[ωB97X-D3(BJ)] gas-phase reaction Ru(cyclo[CHCHCHCHN])(EtCp) + SiH(OSiH3)3 → RuH(cyclo[CHCHCHCHN]) + Si(OSiH3)3(cyclo[C(CH2CH3)CHCHCHCH]), second reactant: a molecular model of a hydride; surface modeled: silica: d(Ru–H) of the new bond in the first product = 1.63 Å, Ru-H Mayer BO (bond formed, product 1) = 0.92, charge on Ru in the first product from Hirshfeld population analysis = 0.33 e, length of the newly formed Si–C bond in the second product = 1.88 Å, Si–C Mayer bond order in the second product (new bond) = 0.92, Si Hirshfeld charge (reaction site, product 2) = 0.55 e